DFT results

As vacancy close to the interface between Al2O3 and the As-terminated GaAs(001) surface, 9.4 Å into the GaAs from interface 1, the upper As-terminated (001) face of GaAs against Al2O3, at a site bonded to 4 Ga by HSE06 (remark: one site in one model; a metastable level; this method missed its lab check) -> thermodynamic charge-state transition energy (+3/+2) from the valence band top of GaAs 0.12 eV, (+3/+2) charge transition level below the CBM of GaAs 1.13 eV, +3/+2 trap level above the valence band edge of amorphous Al2O3 4.04 eV, depth of the (+3/+2) defect level below the conduction band edge of amorphous Al2O3 1.40 eV, thermodynamic charge-state transition energy (+1/0) from the valence band top of GaAs 0.76 eV, (+1/0) charge transition level below the CBM of GaAs 0.49 eV